Calculated properties

amorphous InGaZnO4 of low density (5.53 g/cm³), O atom (neighbours Ga at 1.83 Å (which has 4 O), In at 2.19 Å (6 O), In at 2.21 Å (6 O)), defect-free, quenched sample 3, rearranged to a lower form, 1 eV broadening, energy scale calibrated to ZnO's measured peak
functional: LAK with a full core hole on r²SCAN geometries
remark: such values missed their lab check; a learned potential made the glass
leading-edge position of the O K-edge XAS at σ_abs = 0.25 Mb: 531.31 eV
normalized first moment of the O K-edge XAS spectrum over 528–548 eV: 538.14 eV
X-ray absorption peak energy Ep (O K edge, 1st of 2 peaks): 533.4 eV
E_peak (O K-edge XAS, 2nd of 2 peaks): 538.7 eV